DFT results

C4H12N10O8 [P-1] by r2SCAN+rVV10 shifted to the HSE06 gap → computed onset above band gap 0.16 eV, onset of direct absorption at 10 per μm 2.72 eV, direct absorption at 589 nm 0.00 per μm, efficiency of an ideal solar cell 0.5 μm thick by direct absorption 7.0 %
OPrSbZn [P4/nmm] by r2SCAN shifted to the HSE06 gap (remark: 4f levels left out) → computed onset above band gap 1.84 eV, onset of direct absorption at 10 per μm 2.76 eV, direct absorption at 589 nm 0.20 per μm, efficiency of an ideal solar cell 0.5 μm thick by direct absorption 3.3 %